Simulation summary

Task: estimate the LDA result for tantalum molybdenum rhenium sulfide (TaMo2ReS8) in P2/m, No. 10.
Answer: theoretical band gap 0.0 eV

Task: estimate the PBEsol result for lithium scandium sulfide (LiScS2) in R-3m, No. 166 (biaxially strained by -3% in the (0001) plane).
Answer: static dielectric constant 18

Task: estimate the PBEsol result for GdTaO4 in P2/c.
Answer: formation energy -3.3 eV per atom

Task: estimate the PBE result for intermetallic TaNbCo4 in P-3m1, No. 164.
Answer: lattice constant a 4.767 Å, lattice constant c 7.729 Å, density 11.13 g/cm³, mean distance to the nearest neighbour 2.500 Å, shortest distance from Co to its first shell of neighbours 2.354 Å and longest distance from Co to its first shell of neighbours 2.413 Å

Task: estimate the PBE+D3(BJ) result for CdSbSnI in Pmmn, No. 59 (at 1 GPa).
Answer: density of states within about 0.2 eV of the Fermi level 0.367 states/eV per atom

Q: What does PBEsol give for Al3V3As8 in R3?
A: The formation energy is 0.1 eV per atom.

Q: What does SCAN give for Pb7S4Se3 in R3m (remark: doubtful: it includes the strain energy of another functional's geometry)?
A: The formation energy is -0.6 eV per atom.

Task: estimate the MACE-MPA-0 (machine-learned potential) result for NaIn2 in I4/mmm.
Answer: lowest optical phonon at the zone centre (negative if imaginary) 56.61 cm⁻¹

Task: estimate the LDA result for titanium tungsten oxide (TiWO5) in Pmc21, No. 26 (remark: doubtful).
Answer: hole mass (harmonic mean over directions) 1.574 m_e

Q: What does PBEsol give for intermetallic CoAl in R-3m, No. 166 (biaxially strained by +2% in the (0001) plane)?
A: The volume is 12 Å³ per atom.

Task: estimate the PW91 result for B2Te5 in I4/m.
Answer: hole mass (harmonic mean over directions) 0.306 m_e

Task: estimate the LDA result for vanadium niobium oxide (VNbO4) in Cmmm, No. 65.
Answer: net magnetic moment 0.3 μB per atom